Formula  Symmetry  Case  Functional  Remark  Result
reconstructed clean β-Ga2O3(010) surface after adsorption of 10.2 HCl molecules per nm²  -  removal of one surface atom as GaCl3(g), 1.37 nm² slab cell  RPBE//r2SCAN+rVV10  not checked against measurements; a rebuilt layer, which a real surface needn't reach; an upper bound  lowest-energy removal cost among the sites examined, any ligands taken off the surface -0.04 eV
amorphous InGaZnO4 generated with a cooling rate of 270 K/ps  -  Zn atom (bonded to 4 O; to 5 O without the defect; 3.92 Å from the defect) at an O vacancy (charge +2; the missing O was bonded to 1 In, 1 Ga and 1 Zn; nearest metals Zn at 1.9 Å, In at 2.2 Å, Zn at 2.5 Å, Ga at 3.1 Å and Zn at 3.4 Å)  r2SCAN meta-GGA  such values missed their lab check; a learned potential made the glass; includes a lasting rearrangement of the glass  ⁶⁷Zn quadrupole coupling constant (C_Q) 27.0 MHz; EFG asymmetry parameter η 0.27
[Rh(C2H3O2)(H2O)5]2+ (solvent: water)  -  octahedral, singlet, ligand bound by 1 carboxyl O; ligand, in any protonation state: acetate  ωB97M-V/SMD//B3LYP-D4 with no outer waters  -  IAO-derived charge on the rhodium atom 1.41 e; q(CH3COO), IAO -0.49 e; average intrinsic atomic orbital (IAO) charge per coordinated water molecule 0.22 e; partial charge on the most positive H atom from intrinsic atomic orbital analysis 0.453 e
fluorinated (-111)-oriented slab of monoclinic ZrO2 with 18.0 × 10¹⁴ fluorine atoms per cm²  -  reaction Zr(NMe2)* + F* + HNMe2(g) → Zr(NMe2)2* + HF(g) at a top Zr atom (originally bonded to 6 F; already out on the surface, 6.4 Å from its lattice site), after surface restructuring, in a cell of 1.33 nm²  r2SCAN+rVV10  not checked against measurements; includes a rearrangement of the surface; the surface has many rebuilt forms, and lower ones may exist; the surface is metastable, as it has a lower form  reaction energy for uptake of the ligand 0.94 eV
(0001)-oriented α-Al2O3 with a hydroxylated surface (15.3 bridging OH sites/nm²)  -  band of the antisymmetric Mo-F stretch of F bonded to Mo (one mode per cell) at the reacting site after the step O-H* + O-MoF5* → (O)2MoF4* + HF (earlier: MoF6 binds at O-H and loses F as HF), 1.4 nm² per periodic cell  DFT (PBEsol)  such values missed their lab check in r2SCAN+rVV10; the product may have lower forms; less sure, as it couples to atoms that were held  harmonic normal-mode frequency 439 1/cm
PdCl2 in its bulk form  Pnnm  etch reaction PdCl2(s) + HNMe2(g) → PdCl(NMe2)(g) + HCl(g)  r2SCAN+rVV10  another spin state is close in energy  total reaction energy per atom removed 3.04 eV
the transition state of the gas-phase protolysis PtCl2(CO)2 + HBr → PtBrCl(CO)2 + HCl  -  singlet path  ωB97X-D3(BJ)  -  distance between the H and Cl atoms of the bond being made 1.52 Å; Mayer bond index for the forming H-Cl bond 0.49
gaseous triplet PtH4F2  -  -  ωB97X-D3(BJ)  a species has a lower, rearranged form; a species is a high-lying triplet, not what would really form  permanent electric dipole moment (μ) 3.36 D
O vacancy with added F near the interface of SiO2 on relaxed Si0.25Ge0.75(001)  -  0.0 Å from interface 1 on the amorphous SiO2 side  HISS  one site in one model; shallow levels aren't counted; its depth differs with its charge  stable defect charge at EF − EV = 0, with EV that of Si0.25Ge0.75 1 e; stable charge state at the CBM of Si0.25Ge0.75 -1 e
the reaction HCOOH* + F* → HCOO* + HF* on Rh(111) precovered with 9.9 F per nm²  -  1.01 nm² cell  harmonic transition-state theory on rev-vdW-DF2  this method missed its lab check on clean surfaces' barriers; an adsorbed state may be short-lived; only an estimate, as no saddle converged  log10 of the backward rate constant in site⁻¹ s⁻¹ at 300 °C and unit coverages 2.0
α-quartz SiO2(0001) with 9.7 geminal silanols per nm²  -  band of the symmetric Si-O stretch of OH bonded to Si (2 modes per cell) at the reacting site before the step O-H* + HfCl4 → O-HfCl3* + HCl, 1.4 nm² cell  r2SCAN+rVV10  not checked against measurements; less sure, as it couples to atoms that were held  absolute IR intensity A per cell (E-field perpendicular to the surface) 130 km/mol
amorphous phase of In-Ga-Zn-O with 1:2:1 cation stoichiometry  -  Ga atom (bonded to 5 O; 3.97 Å from the defect) at interstitial H (charge -1; as H on metal; nearest metals Zn at 1.6 Å, Zn at 1.8 Å, Zn at 2.9 Å, In at 3.3 Å and Ga at 3.5 Å)  HSE06 on r2SCAN geometries  such values missed their lab check; a learned potential made the glass; usually not the lowest form at this charge; includes a lasting rearrangement of the glass  NQCC C_Q for Ga-71 -21.0 MHz